Simulation summary

bare θ-TaN(0001), ending in Ta, surface Ta atom (bonded to 3 N, and to Cl and Mo of the adsorbate; 0.1 Å above the adsorbate-free surface's top heavy atom) beside reacted MoCl5 (split into Cl2Mo (on Ta) and 3 × Cl (on Ta)), at a coverage of 1.12/nm²
functional: r2SCAN ΔSCF on r2SCAN+rVV10 geometries
remark: its lab check passed, but had no case like this; the surface is metastable, as it has a lower form; its calibration, in a metal, may not carry over; other products may be lower
Ta 4f7/2 binding energy (referenced to the Fermi level, calibrated to one measured line): 22.86 eV

bare Ta(110), surface Ta atom (bonded to H and 10 Ta; level with the adsorbate-free surface's top heavy atom; one of 3 alike) beside reacted GeH4 (split into GeH (on Ta) and 3 × H (on Ta)), coverage 0.81 per nm²
functional: RPBE ΔSCF on r2SCAN+rVV10 geometries
remark: its lab check passed, but had no case like this; other products may be lower
Ta 4f7/2 binding energy (referenced to the Fermi level, calibrated to one measured line): 21.86 eV
binding energy offset of the tantalum 4f7/2 photoemission peak from the substrate's own peak: 0.29 eV